HfSnC2 in P-4m2 | DFT (PBEsol) | bulk modulus: 144 GPa
Heusler SnNi2Mg | DFT (PBEsol) | bulk modulus: 130 GPa
ZnSrSbF in P4/nmm, tetragonal | DFT (PBEsol) | bulk modulus: 51 GPa
Cd3PbF8 in Pm-3m | DFT (PBEsol) | bulk modulus: 100 GPa